Calculated properties

Y2RuO5 (#62) | r2SCAN | maximum local magnetic moment 1.01 Bohr magnetons | Js 0.00 T | lowest energy among non-FM spin configurations, referenced to FM -2 meV per magnetic atom
Fe3Co4 (R-3) | r2SCAN | maximum local magnetic moment 3.06 Bohr magnetons | Js 2.40 T | magnitude of the spin polarization at the Fermi level 55 % | lowest energy among non-FM spin configurations, referenced to FM 77 meV per magnetic atom
NbMn2 (#194) | r2SCAN | maximum local magnetic moment 2.98 Bohr magnetons | Js 0.00 T | magnitude of the spin polarization at the Fermi level 0.00 %
Fe2Be (#63) | PBEsol | maximum local magnetic moment 2.01 Bohr magnetons | Js 1.53 T | magnitude of the spin polarization at the Fermi level 6 % | lowest energy among non-FM spin configurations, referenced to FM 12 meV per magnetic atom
NiMnO2 (Pmma) | r²SCAN+U | maximum local magnetic moment 4.17 Bohr magnetons | Js 0.00 T | lowest energy among non-FM spin configurations, referenced to FM -133.2 meV per magnetic atom
BiCrBPTe6 (#2) | r²SCAN+rVV10 (remark: the magnetic order is undecided) | maximum local magnetic moment 3.13 Bohr magnetons | Js 0.12 T | lowest energy among non-FM spin configurations, referenced to FM 0.0 meV per magnetic atom
Sr7LaSc2V6O24 (#12) | r2SCAN (remark: the magnetic order is undecided) | maximum local magnetic moment 0.73 Bohr magnetons | Js 0.12 T | magnitude of the spin polarization at the Fermi level 100 % | lowest energy among non-FM spin configurations, referenced to FM 10 meV per magnetic atom
Sc2Mn2CoGa (#12) | r2SCAN | maximum local magnetic moment 3.38 Bohr magnetons | Js 0.78 T | magnitude of the spin polarization at the Fermi level 3 % | lowest energy among non-FM spin configurations, referenced to FM 31 meV per magnetic atom
Fe4Rh3Pd (#229) | r2SCAN | maximum local magnetic moment 3.39 Bohr magnetons | Js 1.78 T | magnitude of the spin polarization at the Fermi level 81 % | lowest energy among non-FM spin configurations, referenced to FM 38 meV per magnetic atom
InCr2BS6 (#62) | r²SCAN+rVV10 (remark: the magnetic order is undecided) | maximum local magnetic moment 2.67 Bohr magnetons | Js 0.39 T | lowest energy among non-FM spin configurations, referenced to FM 1 meV per magnetic atom
Sc8FeRu3Cd4 (#221) | r2SCAN | maximum local magnetic moment 0.94 Bohr magnetons | Js 0.00 T | magnitude of the spin polarization at the Fermi level 0.00 % | lowest energy among non-FM spin configurations, referenced to FM -11 meV per magnetic atom
Mg7MnV2O10 (#12) | r²SCAN+U | maximum local magnetic moment 4.18 Bohr magnetons | Js 0.00 T | lowest energy among non-FM spin configurations, referenced to FM -148 meV per magnetic atom
LuFeBC (#26) | r2SCAN | maximum local magnetic moment 2.02 Bohr magnetons | Js 0.48 T | magnitude of the spin polarization at the Fermi level 26 % | lowest energy among non-FM spin configurations, referenced to FM 33.2 meV per magnetic atom
Ba3Cu2O5 (#2) | r2SCAN | maximum local magnetic moment 0.53 Bohr magnetons | Js 0.00 T | lowest energy among non-FM spin configurations, referenced to FM -83 meV per magnetic atom
Y3MgSn2 (#63) | r2SCAN | maximum local magnetic moment 0.27 Bohr magnetons | Js 0.06 T | magnitude of the spin polarization at the Fermi level 40 % | lowest energy among non-FM spin configurations, referenced to FM 10 meV per magnetic atom
CaYNiF7 (#11) | r²SCAN+U | maximum local magnetic moment 1.76 Bohr magnetons | Js 0.00 T | lowest energy among non-FM spin configurations, referenced to FM -2 meV per magnetic atom
FeNi2Bi (#38) | r²SCAN+rVV10 (remark: the magnetic order is undecided) | maximum local magnetic moment 3.14 Bohr magnetons | Js 0.72 T | magnitude of the spin polarization at the Fermi level 32 % | lowest energy among non-FM spin configurations, referenced to FM 0.0 meV per magnetic atom
Fe2Si3 (#116) | r2SCAN | maximum local magnetic moment 0.56 Bohr magnetons | Js 0.00 T | lowest energy among non-FM spin configurations, referenced to FM -1.6 meV per magnetic atom
MnGeSi2N5 (#11) | r2SCAN | maximum local magnetic moment 3.15 Bohr magnetons | Js 0.00 T | lowest energy among non-FM spin configurations, referenced to FM -127 meV per magnetic atom
Cu2MgO4 (#227) | r2SCAN | maximum local magnetic moment 1.04 Bohr magnetons | Js 0.65 T | lowest energy among non-FM spin configurations, referenced to FM 9 meV per magnetic atom
FeZrF7 (#86) | r²SCAN+U+rVV10 (remark: the magnetic order is undecided) | maximum local magnetic moment 4.08 Bohr magnetons | Js 0.00 T | lowest energy among non-FM spin configurations, referenced to FM -1 meV per magnetic atom
Li3Mn8Ga5 (#221) | r2SCAN | maximum local magnetic moment 3.89 Bohr magnetons | Js 0.00 T | magnitude of the spin polarization at the Fermi level 0.00 % | lowest energy among non-FM spin configurations, referenced to FM -77 meV per magnetic atom
YMn3Co2 (#65) | r2SCAN | maximum local magnetic moment 3.72 Bohr magnetons | Js 0.57 T | magnitude of the spin polarization at the Fermi level 36 % | lowest energy among non-FM spin configurations, referenced to FM -26 meV per magnetic atom
Ge3MoO6 (#2) | r²SCAN+U+rVV10 | maximum local magnetic moment 1.62 Bohr magnetons | Js 0.00 T | lowest energy among non-FM spin configurations, referenced to FM -458 meV per magnetic atom